Computed values

compound, symmetry, system, theory, remark, result
MoRe3S4Te4, R3m, "Bi substituting for Mo, 1 in 4", r2SCAN meta-GGA, -, density of states within about 0.4 eV of the Fermi level 0.282 states/eV per atom
cubic Laves phase Co2Zr, -, -, DFT-LDA, -, density of states within about 0.4 eV of the Fermi level 1.267 states/eV per atom
tetragonal HfVO4 (hafnium vanadium oxide), "I-4m2, #119", -, PW91, doubtful, density of states within about 0.4 eV of the Fermi level 0.448 states/eV per atom; spin polarisation near the Fermi level 90.60 %
tetragonal La6AlAs (lanthanum aluminum arsenide), "P4/mmm, #123", -, DFT-LDA, -, density of states within about 0.4 eV of the Fermi level 1.086 states/eV per atom
orthorhombic MoPt2Si3 (molybdenum platinum silicide), "Pmc2_1, #26", "substitutional gold on the platinum site (5-fold site), 1 out of 8", GGA-PBE, -, density of states within about 0.4 eV of the Fermi level 0.242 states/eV per atom
alpha-nickel(II) sulfide, -, "substitutional copper on the nickel site, Cu doping level: 16.7%", GGA-PBEsol, -, density of states within about 0.4 eV of the Fermi level 0.676 states/eV per atom
orthorhombic Nb-W-Ta-Mo compound Nb4W8TaMo, "Amm2, #38", -, WC, -, density of states within about 0.4 eV of the Fermi level 0.515 states/eV per atom
monoclinic ordered Hf0.25Ti0.75N, "C2/m, #12", -, DFT-LDA, -, density of states within about 0.4 eV of the Fermi level 0.399 states/eV per atom
HfTi2MoN2, C2, -, rSCAN, -, density of states within about 0.4 eV of the Fermi level 0.570 states/eV per atom
cubic ordered Nb3Al0.5In0.5, "Pm-3, #200", "substitutional tantalum on the niobium site, Ta doping level: 16.7%", PBE+SOC, -, density of states within about 0.4 eV of the Fermi level 1.268 states/eV per atom
tetragonal W-Pt-Cu-Al compound W2PtCuAl8, "P4/mmm, #123", -, r2SCAN meta-GGA, -, density of states within about 0.4 eV of the Fermi level 0.166 states/eV per atom
orthorhombic Ru-Ga-Al compound Ru6Ga5Al, "Pmmm, #47", -, GGA-PBE, -, density of states within about 0.4 eV of the Fermi level 0.804 states/eV per atom; shear modulus (Hill average) 94.69 GPa; Young's modulus (Hill average) 246.0 GPa
TaW2, Fmmm, under -1.2% of biaxial strain in the (001) plane ({110} on the underlying cubic axes), GGA-PBE, -, density of states within about 0.4 eV of the Fermi level 0.490 states/eV per atom
Fe2Co3Cu3, P4mm, -, GGA-PBEsol, -, density of states within about 0.4 eV of the Fermi level 0.870 states/eV per atom; spin polarisation near the Fermi level -46.91 %; largest spin moment on one atom 2.610 μB
AlWCN, P3m1, "neutral W vacancy, 36-atom cell", GGA-PBE, -, density of states within about 0.4 eV of the Fermi level 0.332 states/eV per atom
orthorhombic NbTi3O8 (niobium titanium oxide), "Pmm2, #25", "neutral missing oxygen atom (site 5 of 6), 24 atoms/cell", DFT-LDA, -, density of states within about 0.4 eV of the Fermi level 0.436 states/eV per atom
bcc gold, -, -, DFT-LDA, -, density of states within about 0.4 eV of the Fermi level 0.279 states/eV per atom
BaSrHfTaO6, F-43m, "Cr substituting for Ta, 1 in 4", GGA-PBE, doubtful, density of states within about 0.4 eV of the Fermi level 0.144 states/eV per atom; spin polarisation near the Fermi level -16.99 %
monoclinic ordered PtGe0.25Si0.75, "Pm, #6", -, GGA-PBEsol, -, density of states within about 0.4 eV of the Fermi level 0.263 states/eV per atom
cubic molybdenum dioxide, "Fd-3m, #227", -, r²SCAN+rVV10, -, density of states within about 0.4 eV of the Fermi level 0.655 states/eV per atom
cubic Cd-Ag compound CdAg3, "Pm-3m, #221", -, vdW-DF-C09, doubtful, density of states within about 0.4 eV of the Fermi level 0.249 states/eV per atom; energy of mixing from Cd and Ag in the Fm-3m structure -65.38 meV/atom
orthorhombic CN2NbZr2, "Imm2, #44", "substitutional oxygen on the nitrogen site (site 2 of 2), 1 out of 10", GGA-PBEsol, doubtful: it relaxed to a cell whose proportions differ from the given one's by over 8%, density of states within about 0.4 eV of the Fermi level 0.352 states/eV per atom
trigonal ordered PtSeTe0.75S0.25, "P3m1, #156", -, PBE+D3(BJ), -, density of states within about 0.4 eV of the Fermi level 0.312 states/eV per atom; energy of mixing from PtSeTe and PtSeS in the P3m1 structure 14.66 meV/atom
Si4Ge3C, P-43m, "neutral Ge vacancy, 32-atom cell", GFN1-xTB (tight binding), -, density of states within about 0.4 eV of the Fermi level 0.301 states/eV per atom